First-principles data

With hybrid DFT (HSE06), we obtain for F2V (Pa-3) (temperature: 300) a HSE06-BTE ratio of four-phonon to total scattering for heat-conducting modes at room temperature of 6.3 % and a phonon mean free path at which the normalized cumulative κ_L reaches 0.5 (BTE with HSE06, T = 300 K) of 25.4 nm.